Computed values

Compound  System  Functional  Remark  Result
AlHI2 on the mixed aluminum/nickel-terminated NiAl (110) surface  -  detailed balance with unit sticking on rev-vdW-DF2  this method missed its lab check on binding energies  log10 of the desorption rate constant in s⁻¹ at 200 °C -5.1; log10 of the desorption rate constant in s⁻¹ at 300 °C -1.3; log10 of the desorption rate constant in s⁻¹ at 400 °C 1.4
an O vacancy with added Cl near the interface of amorphous SiO2 on amorphous InGaZnO4 (model 2)  5.7 Å into the amorphous SiO2 from interface 1  r²SCAN  one site in one model; shallow levels aren't counted  charge state stable throughout the band gap of amorphous InGaZnO4 1 e
diamond C(111):H surface (one H per top-layer C)  band of the antisymmetric C-H stretch of CH3 bonded to Si (6 modes per cell) at the reacting site after the step C-H* + SiMe3(NMe2) → C-SiMe3* + HNMe2, lateral cell size 0.9 nm²  PBEsol  the product may have lower forms  mean length of the bonds involved in the stretch 1.104 angstrom
reaction Ir(EtCp)(CO)2* + O* → Ir(EtCp)(CO)* + CO2* on Ir(111)  -  harmonic transition-state theory on r2SCAN+rVV10//rev-vdW-DF2  the same calculation in rev-vdW-DF2 missed its lab check on barriers; only an estimate, as no saddle converged  200 °C forward rate constant per site at unit coverages, log10(k/s⁻¹) 6.3; 300 °C forward rate constant per site at unit coverages, log10(k/s⁻¹) 7.6; 400 °C forward rate constant per site at unit coverages, log10(k/s⁻¹) 8.6; base-10 logarithm of the per-site reverse rate constant in s⁻¹ at 300 °C and unit coverages 8.4